compound	case	theory	remark	thermochemical threshold energy at 0 K [eV]
the gas-phase dissociative ionization e⁻ + NtBu → (CH3)2CN + CH3⁺ + 2 e⁻	parent molecule: tert-butylnitrene	PBE0-D3(BJ)//ωB97X-D3(BJ)	not checked against measurements	10.79
the gas-phase dissociative ionization e⁻ + FeO(OH) → Fe(OH)⁺ + O + 2 e⁻	-	r2SCAN-D4//ωB97X-D3(BJ)	not checked against measurements; a ground state's spin is unsure	12.63
electron-impact ion-pair formation from gas-phase CrO2Br giving CrO2⁺ and Br⁻	-	ωB97M-V//ωB97X-D3(BJ)	not checked against measurements	9.40
gas-phase dissociative electron attachment e⁻ + Mo(O)Me → MoMe⁻ + O	-	ωB97M-V//ωB97X-D3(BJ)	not checked against measurements	5.40
gas-phase dissociative ionization e⁻ + Hf(OMe)4(PH3) → Hf(OMe)4⁺ + PH3 + 2 e⁻	-	r2SCAN-D4//ωB97X-D3(BJ)	not checked against measurements	8.86
gas-phase dissociative ionization e⁻ + MoCpBr → MoCp + Br⁺ + 2 e⁻	-	ωB97M-V//ωB97X-D3(BJ)	not checked against measurements	16.32
gas-phase CF3⁺ production via e⁻ + CF3OCH3 → CF3⁺ + OCH3 + 2e⁻	parent molecule: methyl trifluoromethyl ether	CCSD(T)//ωB97X-D3(BJ)	-	13.54
gas-phase dissociative electron attachment e⁻ + AlH2Ph → AlH2 + Ph⁻	-	CCSD(T)//ωB97X-D3(BJ)	not checked against measurements	2.90
the gas-phase dissociative electron attachment e⁻ + In(OAc) → In + OAc⁻	-	ωB97M-V//ωB97X-D3(BJ)	not checked against measurements	1.19
gas-phase DEA reaction InHBr + e⁻ → InH⁻ + Br	-	ωB97M-V//ωB97X-D3(BJ)	not checked against measurements	1.88
electron-induced loss of a singly charged chlorine cation from gas-phase BiCl3 leaving neutral BiCl2 and 2 free electrons	-	ωB97M-V//ωB97X-D3(BJ)	not checked against measurements	16.03
the gas-phase dissociative ionization e⁻ + Rh(NH2)3 → Rh(NH2)2 + NH2⁺ + 2 e⁻	-	PBE0-D3(BJ)//ωB97X-D3(BJ)	not checked against measurements	13.95
gas-phase dissociative electron attachment e⁻ + TaCl4(acac) → TaCl4 + acac⁻	acac: acetylacetonato	PBE0-D3(BJ)//ωB97X-D3(BJ)	not checked against measurements	1.58
gas-phase ion-pair formation e⁻ + Ga(tBu)2 → Ga(tBu)⁺ + tBu⁻ + e⁻	-	PBE0-D3(BJ)//ωB97X-D3(BJ)	not checked against measurements	7.85
the gas-phase dissociative electron attachment e⁻ + MoO(NH2) → Mo(NH2)⁻ + O	-	CCSD(T)//ωB97X-D3(BJ)	not checked against measurements; some of this molecule's thresholds have a large triples correction	6.00
dissociative electron attachment to gas-phase InH3(CO) yielding H⁻ and InH2(CO)	-	ωB97M-V//ωB97X-D3(BJ)	not checked against measurements	2.34